We ran rev-vdW-DF2 on the reaction Al(CH3)* → Al* + CH3* on Al/Cu-terminated η2-CuAl(001) (axes b < c < a) and found that its d(Al–C) at the transition state for the bond being cleaved is 3.16 Å, its imaginary frequency of the transition state (magnitude, rigid slab) is 10 cm⁻¹ and its ΔE_ZPE‡ for the forward reaction is -0.01 eV.
We ran DFT-LDA on layered hexagonal (held flat) AlN with O on 6.25% of the anion sites and compensating vacancies on 2.08% of the cation sites (clamped to the wurtzite phase's (0001) plane at +3% biaxial strain, Al47N45O3 cell) (remark: not checked against measurements) and found that its ΔE relative to the wurtzite film is 163.1 meV per formula unit.
We ran LAK on r2SCAN geometries on an O atom (bonded to 2 Ga and 1 Zn; 3.83 Å from the defect) at interstitial H (charge +1; as a hydroxyl; nearest metals Ga at 2.4 Å, Zn at 2.5 Å, Ga at 2.5 Å, Ga at 2.6 Å and Zn at 3.3 Å) in a-GaZnO (Ga:Zn = 2:1) (remark: such values missed their lab check; a learned potential made the glass) and found that its ¹⁷O NMR quadrupolar coupling parameter C_Q is 4.99 MHz.
We ran r2SCAN+rVV10 on phosphorus (Cmce) (black-phosphorus type, lattice parameters a < c < b, tensile strain along [100] with other stresses relaxed) (remark: past the first instability in r2SCAN+rVV10) and found that its true stress at 22.5% tensile strain is 19.6 GPa, its true stress at 25% tensile strain is 20.0 GPa, its true stress at 27.5% tensile strain is 19.9 GPa and its true stress at 30% tensile strain is 19.4 GPa.
We ran r2SCAN meta-GGA on an In atom (bonded to 4 O; 3.09 Å from the defect) at interstitial H (charge +1; as a hydroxyl; nearest metals In at 2.6 Å, In at 2.7 Å, In at 3.1 Å, In at 3.3 Å and In at 3.4 Å) in am-In₂O₃ (remark: not checked against measurements; a learned potential made the glass; includes a lasting rearrangement of the glass; without the cell's charged background, about 0.2 eV higher per unit of positive charge; with the core hole its sign may differ) and found that its initial-state chemical shift of the In 1s binding energy from its mean in the defect-free film is 0.21 eV and its initial-state In 1s core-level binding energy shift relative to the same atom in the defect-free structure is -0.13 eV.
We ran r2SCAN meta-GGA on AlN (wurtzite), Ca content 16.7% and Sn content 16.7% of cation sites (cell relaxed to zero stress, single Al₃₂Ca₈Sn₈N₄₈ SQS, lowest-energy polarization inversion path found with no imposed uniformity, 48 f.u.) (remark: not checked against measurements) and found that its barrier height for polarization switching is 61.1 meV per formula unit.
When PH₂* → PH* + H* on Cu(111) is calculated with harmonic transition-state theory on optB88-vdW//rev-vdW-DF2 (remark: the same calculation in rev-vdW-DF2 missed its lab check on barriers), the log₁₀ of the forward rate constant kf (s⁻¹) at 200 °C is 7.1, the log₁₀ of the forward rate constant kf (s⁻¹) at 300 °C is 8.1, the log₁₀ of the forward rate constant kf (s⁻¹) at 400 °C is 8.8 and the log10 of the reverse rate constant in s⁻¹ at 300 °C, per site at unit coverages is 8.0.
We ran RPBE at r2SCAN's lattice on C on P's site next to Se on P's site in zinc-blende InP (F-43m) (charge 0, Cs symmetry) and found that its mean C–In distance over 4 neighbors of the defect C atom in a 64-site cell with one k-point is 2.227 Å.
When a carbon-on-oxygen substitution complexed with a potassium interstitial in alpha-quartz silicon dioxide (charge +1, spin 1, about C1 symmetry, nucleus: Si with 3 O at 1.61 to 1.63 Å and 1 C at 1.82 Å, 1.82 Å from the atom with the most spin) is calculated with PBEsol on HSE06 geometries (remark: the isotropic part lacks core polarization), the ²⁹Si Fermi contact term is 28.5 MHz and the ²⁹Si dipolar hyperfine coupling T (A∥ = a_iso + 2T) is 1.46 MHz.
We ran optB88-vdW//rev-vdW-DF2 on the reaction Co(iPr-dad)2(g) + 8 SiH2Cl2(g) → CoSi2(s) + 6 SiCl2(g) + 6 C2H2(g) + 4 HCN(g) + 14 H2(g) + 4 HCl(g) (iPr-dad: 1,4-diisopropyl-1,4-diazabutadiene) (remark: this method missed its lab check, putting depositions too far uphill) and found that its reaction energy from total electronic energies is 33.52 eV, its Gibbs free energy of reaction at 200 °C and 1 bar partial pressure of each gas is 13.25 eV, its Gibbs free energy of reaction at 300 °C and 1 bar partial pressure of each gas is 9.69 eV and its Gibbs free energy of reaction at 400 °C and 1 bar partial pressure of each gas is 6.11 eV.
We ran DFT (PBEsol) on a single Pt adatom on Ag(111) under 3% of biaxial tension (remark: not checked against measurements) and found that its lowest hopping diffusion barrier is 0.070 eV.
When antipolar orthorhombic (Pbca) Hf₀.₅Zr₀.₅O₂ doped with 3.12 cat.% Sr, charge-compensated by oxygen vacancies on 1.56% of the O sites (epitaxially strained to the (111) plane of the polar phase at +3% biaxial strain, in its own lowest-energy orientation, single Zr₁₆Hf₁₅SrO₆₃ SQS) is calculated with r2SCAN+rVV10 (remark: not checked against measurements), the shortest axis of the pseudocubic unit cell is 5.108 Å, the intermediate pseudocubic lattice parameter is 5.147 Å and the longest pseudocubic lattice constant is 5.319 Å.
We ran LAK on r2SCAN geometries on an O atom (bonded to 4 In; 2.90 Å from the defect) at an O vacancy (charge +2; the missing O was bonded to 3 In; nearest metals In at 1.8 Å, In at 2.1 Å, In at 2.5 Å, In at 3.3 Å and Ga at 3.3 Å) in amorphous In-Ga oxide (In:Ga = 2:1) (remark: such values missed their lab check; a learned potential made the glass; includes a lasting rearrangement of the glass; the sign means little, as η is near 1) and found that its ¹⁷O NMR quadrupolar coupling parameter C_Q is 1.40 MHz.
When oxygen vacancy in amorphous In–Ga–Zn–O (In:Ga:Zn = 1:3:2) (sample #5, 168 atoms) is calculated with HISS + transition-state theory with r2SCAN prefactors (remark: a learned potential made the glass; not checked against measurements), the base-10 logarithm of the defect diffusivity in cm²/s at 100 °C in the +2 charge state is -24.4, the base-10 logarithm of the defect diffusivity in cm²/s at 200 °C in the +2 charge state is -19.4, the base-10 logarithm of the defect diffusivity in cm²/s at 300 °C in the +2 charge state is -16.2 and the base-10 logarithm of the defect diffusivity in cm²/s at 400 °C in the +2 charge state is -13.9.
We ran rev-vdW-DF2 on Al(N(CH3)2)3 adsorbed on Al-terminated θ-CuAl2(001) precovered with 2.2 hfac per nm² (1.83 nm² cell, hfac: hexafluoroacetylacetonate) (remark: this method missed its lab check on clean surfaces; the surface itself rearranges; the layer rearranges into a higher form than its reference, and a lower one may exist; the layer has a lower arrangement that the search missed; the search may have missed a lower arrangement of the layer; it binds differently on the clean surface) and found that its weakening of adsorption relative to the clean surface (positive if weaker) is 1.36 eV.
When a germanium-on-zirconium substitution complexed with a germanium-on-zirconium substitution in monoclinic zirconium dioxide (P2₁/c) (global-minimum configuration found for each charge state) is calculated with HSE06 hybrid DFT (remark: the supercell may bias an open shell's anisotropy; not checked against measurements), the change in charged-state formation energy at EF = VBM, q = +1, hydrostatic ΔV/V = -1.5% is -130 meV, the change in charged-state formation energy at EF = VBM, q = +1, hydrostatic ΔV/V = +1.5% is 66 meV, the change in defect formation energy at -2% biaxial strain in the (001) plane for charge state +1, with the Fermi level at the VBM is -1000 meV, the change in defect formation energy at +2% biaxial strain in the (001) plane for charge state +1, with the Fermi level at the VBM is 592 meV, the formation energy change ΔE_form at the VBM for defect charge +1 (uniaxial stress ∥ [100], -1% strain) is -77 meV and the formation energy change ΔE_form at the VBM for defect charge +1 (uniaxial stress ∥ [100], +1% strain) is 69 meV.